Calculated properties

* tetragonal N4PTbZn2 (I-42m, No. 121): r2SCAN electron effective mass 0.33 m_e
* orthorhombic AlAuSe2 (Ibam, No. 72): r2SCAN+rVV10 electron effective mass 0.32 m_e
* rhombohedral PaSe6Tl8 (R-3, No. 148): r2SCAN+rVV10 electron effective mass 0.41 m_e
* RbK2OsO4 (I-4m2): r2SCAN electron effective mass 13.00 m_e
* orthorhombic Cl5MnNa2 (Cmcm, No. 63): r2SCAN+U+rVV10 electron effective mass 12.00 m_e
* tetragonal AlBiCrO6 (P42nm, No. 102): r2SCAN electron effective mass 5.20 m_e
* Si3H (R-3m): r2SCAN+rVV10 electron effective mass 0.32 m_e
* monoclinic F8OSb2 (P2/c, No. 13): r2SCAN+rVV10 electron effective mass 1.10 m_e
* orthorhombic CoF6NaRb2 (Immm, No. 71): r2SCAN+U electron effective mass 31.00 m_e
* orthorhombic Cd2O4Pb (Pbam, No. 55): r2SCAN electron effective mass 0.15 m_e [measured: Cd2O4Pb (amorphous): electron mass 0.3 m_e]
* trigonal F6MgSrZn (P-31c, No. 163): r2SCAN electron effective mass 0.56 m_e
* monoclinic CdK2O4Pd (P2/m, No. 10): r2SCAN electron effective mass 3.60 m_e
* TiMo(PO4)3 (R3c): r2SCAN+U electron effective mass 7.30 m_e
* Ba6PdS5 (C2/m): r2SCAN+rVV10 electron effective mass 1.50 m_e
* rhombohedral AsCaLaSe (R3m, No. 160): r2SCAN+rVV10 electron effective mass 0.36 m_e
* triclinic C5H8O3S (P-1, No. 2): r2SCAN+rVV10 electron effective mass 5.70 m_e